Computed values

At the r²SCAN level, YbPb2SbO6 (C2/m, no. 12) shows an occupation n_4f per Yb atom of 13, a band center ε_4f − E_VBM of occupied Yb states of -1.40 eV, an occupation n_5s per Sb atom of 0.7, a band center ε_5s − E_VBM of occupied Sb states of -7.99 eV, an occupation n_5p per Sb atom of 1.1 and a band center ε_5p − E_VBM of occupied Sb states of -4.74 eV.

At the r²SCAN level, AgCa2Ge (Fm-3m, no. 225) shows an unscreened free-electron (Drude) plasma energy of 4.17 eV, a lowest volume plasmon energy Ep of 11.77 eV, an interband transition threshold of 0.45 eV, a quasi-static Q_LSPR (−ε1/ε2) at 633 nm of 0.03, a solar absorptance of an opaque sample of 46 % and a daylight transmittance of a 10 nm film of 27 %.